First-principles data

With r2SCAN+SOC, we obtain for NiAg8 [I4/mmm] a density of states within about 0.4 eV of the Fermi energy of 0.383 states/eV per atom.

Calculations on AlCo2Ir2Ti2Mg [P-4m2] with N12 yield a density of states within about 0.4 eV of the Fermi energy of 0.461 states/eV per atom, a spin polarisation in the vicinity of the Fermi level of 42.87 % and a largest on-site spin moment of 0.591 μ_B.